Compound & Symmetry & Functional & Enthalpy of mixing ΔH$_{mix}$ from the R-3m end members Fr$_4$ZnP$_2$ and Fr$_4$ZnAs$_2$ [meV/atom] \\
\hline
Fr$_4$ZnAsP & #160 & optB86b-vdW & 0.650 \\